DFT-r2SCAN gives the (110) surface of Ti4Nb3 (space group I4/mmm) (9.2 Å film) an electron work function of 4.56 eV.
HISS gives the (10-10) surface of La2Rh3Ge (space group P63/mmc) (14.6 Å film) an electron work function of 2.88 eV.
DFT-r2SCAN gives CoIr3(100) surface (space group Imm2) (film thickness 5.4 Å) (remark: doubtful) an electron work function of 4.92 eV.
r²SCAN+SOC predicts that the (11-20) surface of SrIn5 (space group P6/mmm) (10.3 Å film) has an electron work function of 3.60 eV.
DFT-PBEsol predicts that the (110) surface of TiTa2NbC4 (space group P4/mmm) (8.8 Å film) has an electron work function of 3.67 eV.
DFT-HSE06 predicts that AlCuTi(11-20) surface (space group P-6m2) (film thickness 10.5 Å) has an electron work function of 4.43 eV.
DFT-PBEsol predicts that a Pb substitutional on In (Pb_In) in a sheet of ordered In0.5Ga0.5Te (1-in-9 replacement) (remark: doubtful) has an electron work function of 4.44 eV.
r²SCAN+rVV10 predicts that GaNi2Y2(010) surface (space group Immm) (film thickness 7.9 Å) has an electron work function of 3.87 eV.
SCAN+rVV10 gives a neutral Se-on-Ta antisite defect (Se_Ta) in a sheet of TaSe2 (tantalum(IV) selenide) (simulation box of 36 atoms) an electron work function of 5.53 eV.
DFT-HSE06 predicts that a thin film exposing the (11-20) face of Au4MgYZn2 (≈9-Å-thick layer) has an electron work function of 4.20 eV.
DFT-r2SCAN predicts that a thin film exposing the (101) face of AuBaMg (thickness t ≈ 12 Å (ordered-cell indices), Ge substitution at the outermost Au sites) has an electron work function of 3.44 eV.
DFT-PBEsol gives Ag3RhZn4(110) surface (space group P4/mmm) (film thickness 10.8 Å) an electron work function of 4.67 eV.
optB88-vdW gives Pt3Ti2Zn2(10-11) surface (space group R-3m) (film thickness 11.2 Å) an electron work function of 3.59 eV.
DFT-PBEsol predicts that the (100) surface of La4Sn2O (space group I4/mmm) (12.1 Å film) has an electron work function of 2.75 eV.
DFT-r2SCAN gives Co2Mo3RuSi3(11-20) surface (space group P3m1) (film thickness 7.9 Å) an electron work function of 4.42 eV.
HSEsol gives the (100) surface of TiCu8 (space group I4/mmm) (7.7 Å film) an electron work function of 4.62 eV.